Compound; Space group; System; Method; Remark; Result
Ni₂Pt₉CuZn₃Al; Pmmm, No. 47; (101) surface plane; r2SCAN meta-GGA; -; E_surf 1.60 J/m²
ZnV₇O₁₇; P1̄, No. 2; -; r2SCAN meta-GGA; -; "modulus of rigidity 27 GPa; modulus of elasticity in tension 67 GPa"
ordered Hg₀.₅Cd₀.₅Te₀.₅S₀.₅; R3m, No. 160; (112̄0) surface plane; RPBE; relaxed again to a volume 13% larger than its try's; H adsorption energy (RPBE) 0.61 eV
TaNi₂Pd; I4/mmm, No. 139; -; r2SCAN meta-GGA; -; bulk modulus B 236 GPa